Computed values

[r2SCAN+rVV10] amorphous SiO2 with 4.1 OH per nm², MoO2Cl2 adsorbed on a full inhibitor layer of benzotriazole (bound by benzotriazole + OH* → C6H4N3* + H2O; 2.1 per nm²), less one molecule per cell,, 1.45 nm² cell (remark: not checked against measurements; a better pose may have been missed; one patch of a glass that a learned potential made; the reference layer relaxed to a lower form; the slab has a lower form): adsorption energy for molecular (undissociated) adsorption, negative if favorable = -0.85 eV
[HSE06 on r2SCAN geometries] amorphous InGaZnO4 of low density (5.53 g/cm³), O atom (bonded to 2 In and 1 Zn; 2.84 Å from the defect) at an O vacancy holding one H (charge +1; as H on metal; the missing O was bonded to 1 In, 1 Ga and 2 Zn; nearest metals Ga at 1.9 Å, Zn at 2.0 Å, In at 2.3 Å, Zn at 2.6 Å and Ga at 3.5 Å) (remark: such values missed their lab check; a learned potential made the glass): ¹⁷O C_Q = 5.62 MHz
[transition-state theory on optB88-vdW//r2SCAN+rVV10] Ru(0001), with a quarter layer of O in hcp hollows (2×2), reaction Ru(tmm)(CO)3 → C7H5O3Ru* + H* (by C-H scission, on the surface's metal atoms; Ru(tmm)(CO)3 = tricarbonyl(trimethylenemethane)ruthenium), 1.01 nm² cell, gas at 10 Pa (remark: r2SCAN+rVV10 missed its lab check on sticking probabilities): activation energy of the reaction from the adsorbed state, from the local Arrhenius slope at 250 °C = 0.97 eV, log10 of the rate constant from the adsorbed state in s⁻¹ at 250 °C = 4.8, log10 kr (reverse reaction, kr in s⁻¹) at 250 °C = 9.3, log10 of the fraction of impinging molecules that react at 250 °C = 0.0